MnO(OH) (space group No. 8) by LDA → crystal density 4.29 g cm⁻³ [measured: MnO(OH) (manganite (γ), P21/c): density = 4.3 g/cm³]
Ni6B5 (space group No. 5) by r²SCAN → crystal density 7.41 g cm⁻³, decomposition energy ΔE_d (compound minus competing phases) 19 meV atom⁻¹, atomization energy per atom 5.60 eV per atom, density of states at the Fermi energy 0.38 per eV per atom